Computed values

Calculations on interstitial F at the coherent interface of C54 TiSi2(001) with O-terminated α-quartz SiO2(0001) (one solute atom in 0.59 nm², cells matched 1:1 at the surfaces, in-plane twist 0.1°, SiO2 strains -2.9% and -3.4%, abc setting ordered shortest to longest) with r²SCAN (remark: not checked against measurements; an idealized interface, with no sites tried inside the SiO2) yield a segregation energy from an interstitial site in bulk TiSi2 (negative if bound) (most stable site) of -3.74 eV.
Calculations on interstitial C at the (113) twin boundary in C54 TiSi2 (one solute atom per 0.72 nm², Miller indices for the setting with short a, intermediate b and long c) with PBEsol (remark: not checked against measurements) yield a segregation energy from an interstitial site in bulk TiSi2 (negative if bound) (most stable site) of -1.82 eV.
With RPBE, we obtain for interstitial O at the coincidence interface of C54 TiSi2(001) with Si-terminated 3C-SiC(111) (one solute atom in 0.59 nm², cells matched 3:7 at the surfaces, in-plane twist 10.7°, SiC strains 1.6% and 1%, abc setting ordered shortest to longest) (remark: not checked against measurements; an idealized interface, with no sites tried inside the SiC) a segregation energy from an interstitial site in bulk TiSi2 (negative if bound) (most stable site) of -2.28 eV.
With rev-vdW-DF2, we obtain for interstitial O at the coincidence interface of C54 TiSi2(001) with two sheets of graphene (one solute atom per 0.59 nm², matched at 1:4 surface cells, rotated by 0.1°, graphene strained by -2.8% and -3.4%, with a the shortest axis and c the longest) (remark: not checked against measurements; an idealized interface, with no sites tried inside the graphene) a segregation energy from an interstitial site in bulk TiSi2 (negative if bound) (most stable site) of -2.56 eV.
With RPBE, we obtain for interstitial B at the coincidence interface of C54 TiSi2(001) with bcc Ta(110) (one solute atom per 1.18 nm², matched at 6:15 surface cells, rotated by 10.7°, Ta strained by 1.6% and 0.2%, with a the shortest axis and c the longest) (remark: not checked against measurements; an idealized interface, with no sites tried inside the Ta) a segregation energy from an interstitial site in bulk TiSi2 (negative if bound) (most stable site) of -1.04 eV.
Calculations on H in an interstitial site at the coincidence boundary between TiSi2(001) (C54 phase) and TiN(111) (Ti-terminated) (one solute atom in 1.38 nm², cells matched 7:19 at the surfaces, in-plane twist 4.2°, TiN strains -3.1% and -3.6%, abc setting ordered shortest to longest) with PBEsol (remark: not checked against measurements; an idealized interface, with no sites tried inside the TiN; the host has moments that may be an artifact; the interface was relaxed in a higher electronic state) yield a segregation energy from an interstitial site in bulk TiSi2 (negative if bound) (most stable site) of -0.97 eV.